We ran r2SCAN meta-GGA on Ba5Bi5O13 (C2) and found that its CBM effective mass is 0.90 m_0.

We ran r2SCAN meta-GGA on monoclinic YP5O14 (C2/c) and found that its CBM effective mass is 0.57 m_0.

When monoclinic SnCuYS3 (P21/m) is calculated with r2SCAN meta-GGA, the CBM effective mass is 0.83 m_0.

When orthorhombic CrLi2O2 (Immm) is calculated with r2SCAN+U, the CBM effective mass is 1.40 m_0.

We ran r2SCAN meta-GGA on hexagonal Ti4Sc2Ba6O17 (P63/mmc) and found that its CBM effective mass is 3.10 m_0.

We ran r2SCAN+rVV10 on monoclinic BiAgKCl6 (C2) and found that its CBM effective mass is 13.00 m_0.

We ran r2SCAN+U on orthorhombic NbFeSr4O8 (Cmmm) and found that its CBM effective mass is 1.70 m_0.

When monoclinic UCrSr2O6 (P21/c) is calculated with r2SCAN+U, the CBM effective mass is 2.10 m_0.

When monoclinic Al2GaScO6 (C2/c) is calculated with r2SCAN meta-GGA, the CBM effective mass is 0.49 m_0.

When orthorhombic CaAlO4B (Ccc2) is calculated with r2SCAN meta-GGA, the CBM effective mass is 0.54 m_0.

When orthorhombic NpLi2O4 (Pnma) is calculated with r2SCAN meta-GGA, the CBM effective mass is 3.20 m_0.

We ran r2SCAN meta-GGA on orthorhombic VFrTeO6 (Imma) and found that its CBM effective mass is 2.70 m_0.

We ran r2SCAN meta-GGA on Ba3GeO5 (R3m) and found that its CBM effective mass is 0.47 m_0.

We ran r2SCAN+rVV10 on RbKSiS3 (C2/m) and found that its CBM effective mass is 0.92 m_0.

When monoclinic UGaSr2O6 (P21/c) is calculated with r2SCAN+U, the CBM effective mass is 2.40 m_0.

We ran r2SCAN+rVV10 on monoclinic C2H8Co2O8P2 (P21/c) and found that its CBM effective mass is 45.00 m_0.

When half-Heusler ZnLiAs is calculated with r2SCAN meta-GGA, the CBM effective mass is 0.10 m_0.

We ran r2SCAN meta-GGA on hexagonal CaP (P-6m2) and found that its CBM effective mass is 0.27 m_0.

When sarcopside-type Mg3P2O8 is calculated with r2SCAN meta-GGA, the CBM effective mass is 0.46 m_0.

We ran r2SCAN+rVV10 on monoclinic C6H4N2O2S3 (P21/c) and found that its CBM effective mass is 7.10 m_0.

We ran r2SCAN+rVV10 on Tl4Mg3Cl10 (I4/mmm) and found that its CBM effective mass is 0.60 m_0.

When AgFeMo2O8 (C2/c) is calculated with r2SCAN+U, the CBM effective mass is 4.10 m_0.

We ran r2SCAN+rVV10 on rhombohedral Sn2TlKBr6 (R3) and found that its CBM effective mass is 1.30 m_0.

We ran r2SCAN meta-GGA on triclinic K2F13 (P-1) and found that its CBM effective mass is 43.00 m_0.

We ran r2SCAN meta-GGA on tetragonal Ga3Fe (P42/mnm) and found that its CBM effective mass is 1.40 m_0.

When C6H4O4N2·2H2O (P-1) is calculated with r2SCAN+rVV10, the CBM effective mass is 1.90 m_0.

When orthorhombic MgSr2Te3 (Pnma) is calculated with r2SCAN+rVV10, the CBM effective mass is 0.42 m_0.

We ran r2SCAN+rVV10 on Hg3ZrO2F6 (P-3m1) and found that its CBM effective mass is 0.68 m_0.

We ran r2SCAN+rVV10 on hexagonal BN (P63/mmc) and found that its CBM effective mass is 0.50 m_0.

When monoclinic KCl2 (C2/m) is calculated with r2SCAN+rVV10, the CBM effective mass is 2.20 m_0.

We ran r2SCAN+U on orthorhombic Ni2ZnSrF8 (Cmmm) and found that its CBM effective mass is 41.00 m_0.

When rhombohedral PbMoB2O6 (R-3) is calculated with r2SCAN+U, the CBM effective mass is 2.90 m_0.